crystal	space group	system	functional	remark	ballistic Landauer conductance per unit width at μ − EF = -0.2 eV [G₀/nm]	ballistic Landauer conductance per unit width at μ − EF = -0.1 eV [G₀/nm]	ballistic Landauer conductance per unit width at μ − EF = +0.1 eV [G₀/nm]	ballistic Landauer conductance per unit width at μ − EF = +0.2 eV [G₀/nm]
NiAl	Pm3̄m	unsupported (110) film with a thickness of 5.06 nm, made, 25 atomic layers, 300 K, current along [1-10]	RPBE on rescaled r²SCAN geometries	not checked against measurements	55.9	56.9	58.0	58.1